According to B3LYP-D4/C-PCM, the third intermediate in the aqueous cleavage of the Si-H bond of SiF3-H by HF2⁻ with NH4⁺ (3 further explicit waters, etchant at 1 mol/L, its parts already together, associative path; at this point: adduct) has a Si-H distance (bond to the leaving group) of 1.468 Å.